HSE06 gives a titanium–beryllium defect pair (Ti<sub>Si</sub>–Be<sub>Si</sub>) in 4H-silicon carbide (4H polytype, charge 0, spin 1, on the hexagonal site of Si and the quasi-cubic site of Si, about Cs symmetry, nucleus: C with 3 Si at 1.86 to 1.87 Å and 1 Be at 2.05 Å, with the most spin, mean of 2 alike) a ¹³C hyperfine tensor eigenvalue with the smallest absolute value of 7.64 MHz, a principal ¹³C hyperfine coupling constant of intermediate magnitude of 10.8 MHz, a largest-magnitude principal value of the ¹³C hyperfine tensor of 69.1 MHz and a core-polarization correction to the ¹³C Fermi-contact hyperfine coupling of -24.4 MHz.
HSE06 predicts that Al on C's site next to S on C's site in C in Fd-3m (charge 0, spin 1/2, about Cs symmetry, nucleus: C with 4 C at 1.52 to 1.57 Å, 2.48 Å from the atom with the most spin, mean of 2 alike) has a ¹³C hyperfine tensor eigenvalue with the smallest absolute value of 30.0 MHz, a principal ¹³C hyperfine coupling constant of intermediate magnitude of 31.1 MHz, a largest-magnitude principal value of the ¹³C hyperfine tensor of 33.5 MHz and a core-polarization correction to the ¹³C Fermi-contact hyperfine coupling of 1.00 MHz.